DFT results

With r²SCAN+D3(BJ), we obtain for the point defect V_Se⁰ (next to 3 Mo) in orthorhombic Mo3ReS4Se4 (space group Pmm2, orthorhombic) (24-atom simulation cell) a mean outward relaxation of the nearest neighbours around the defect of -0.040 Å and a largest host-atom relaxation distance of 0.112 Å.
Calculations on a neutral Cl vacancy (site 2 of 2) in MoO2Cl2 (space group Cc) (30-atom cell) with r²SCAN+rVV10 yield a mean outward relaxation of the nearest neighbours around the defect of 0.289 Å and a largest host-atom relaxation distance of 0.589 Å.
Calculations on the point defect V_In⁰ in monoclinic ordered In0.25Ga0.5Al0.25As (space group C2/m, monoclinic) (32-atom simulation cell) with DFT-PBEsol (remark: doubtful: the result may have an error that comes from the set-up or the analysis) yield a mean outward relaxation of the nearest neighbours around the defect of -0.118 Å.
Calculations on a neutral Pt vacancy in Pt2NiGe4 (space group R-3m) (28-atom cell) with DFT-r2SCAN yield a mean outward relaxation of the nearest neighbours around the defect of -0.109 Å and a largest host-atom relaxation distance of 0.245 Å.
Calculations on the point defect V_Al⁰ in tetragonal Al2TeSe4 (space group I4/m, tetragonal) (28-atom simulation cell) with DFT-r2SCAN yield a mean outward relaxation of the nearest neighbours around the defect of 0.082 Å and a largest host-atom relaxation distance of 0.403 Å.
Calculations on a neutral P-on-Al antisite (site 1 of 2) in GaAlP2 (space group Pmm2) (48-atom cell) with DFT-r2SCAN yield a mean outward relaxation of the nearest neighbours around the defect of 0.045 Å and a largest host-atom relaxation distance of 0.051 Å.
Calculations on the point defect V_Ti⁰ (site 2 of 2) in monoclinic NbTi2Mo2S10 (space group Cm, monoclinic) (30-atom simulation cell) with r²SCAN+D3(BJ) (remark: doubtful: the cell, or its vacuum, may be too small for this result) yield a mean outward relaxation of the nearest neighbours around the defect of 0.169 Å and a largest host-atom relaxation distance of 0.652 Å.
Calculations on the point defect V_Cu⁰ in hexagonal SrMgCu2 (space group P63/mmc, hexagonal) (32-atom simulation cell) with DFT-r2SCAN yield a mean outward relaxation of the nearest neighbours around the defect of 0.001 Å and a largest host-atom relaxation distance of 0.138 Å.
Calculations on the point defect La_Na⁰ (site 1 of 2) in rhombohedral KNa2LaCl6 (space group R3, rhombohedral) (30-atom simulation cell) with DFT-r2SCAN yield a mean outward relaxation of the nearest neighbours around the defect of 0.068 Å and a largest host-atom relaxation distance of 0.418 Å.
With DFT-r2SCAN, we obtain for a neutral Ni-on-Ag antisite in Ag2Cu3NiSn2 (space group Pmm2) (32-atom cell) a mean outward relaxation of the nearest neighbours around the defect of -0.087 Å and a largest host-atom relaxation distance of 0.172 Å.
With DFT-HSE06, we obtain for the point defect V_O⁰ (site 3 of 4) in triclinic Rb4CuSi2O7 (space group P-1, triclinic) (28-atom simulation cell) a mean outward relaxation of the nearest neighbours around the defect of -0.121 Å and a largest host-atom relaxation distance of 0.134 Å.
With DFT-r2SCAN, we obtain for the point defect V_B⁰ (site 2 of 6) in orthorhombic B8N3P4As (space group Pmm2, orthorhombic) (64-atom simulation cell) (remark: doubtful: the result may have an error that comes from the set-up or the analysis) a mean outward relaxation of the nearest neighbours around the defect of 0.263 Å.